Calculated properties

r²SCAN+rVV10 gives the (100) face of silver copper vanadium telluride Ag₂CuVTe₄ (No. 111) (terminated by a half-occupied layer of Ag, with 2 Te beneath) a surface energy of 0.4 J/m2.

r2SCAN predicts that the (100) surface of SrIrGe3 (I4mm) (ending in SrIrGe3 over SrIrGe3) has a surface energy of 0.9 J/m2.